{"compound": "Li4Ag4Se3S", "space_group": "Cm", "method": "HSE06", "remark": "doubtful: it includes the strain energy of another functional's geometry", "energy of mixing from LiAgS and LiAgSe in the Pmn21 structure [meV/atom]": 1.750}